NbIrZn (P6̄2m) by PET-OMat-S (machine-learned potential) => single-crystal elastic constant C44 58.65 GPa, ν (Hill average) 0.332, longitudinal wave velocity of the polycrystalline aggregate 4.834 km s⁻¹, isotropic aggregate VS 2.426 km s⁻¹, Debye temperature (elastic) 324.2 K
GaAl₅N₆ (P31m) by GGA-PBEsol => calculated energy gap 3.70 eV
copper germanide (Pm3̄m) by WC => N(E) within ~0.4 eV of EF 0.313 states/eV per atom
Ga₂In₅As₂Sb₅ (R3m) by r²SCAN => volume 31.5 A^3/atom
Sr₂Ca₂SbBiO (I4mm), +1% uniaxial strain along [001] by r²SCAN (remark: without LO-TO splitting) => ω_max(Γ) 295 1/cm
Cu2HgPbTe4 (I-42m) by PET-MAD-S 1.6 (machine-learned potential) => ΔHf -0.16 eV per atom
KAlS₂ (I4̄m2) by revTPSS => ΔHf -1.28 eV per atom
In₂Al₂PAs₃ (Cm) by r2SCAN+D3(BJ)+SOC => volume 24.5 A^3/atom